Calculated properties

Task: estimate the r2SCAN result for Si on Hf's site in monoclinic HfO2 (P21/c) (net spin 0 μB at charge 0 and 1 μB at charge -1, in a metastable form at charge 0) (remark: such values missed their lab check).
Answer: reorganisation energy λ for q = 0, starting at the q = -1 equilibrium geometry 1.95 eV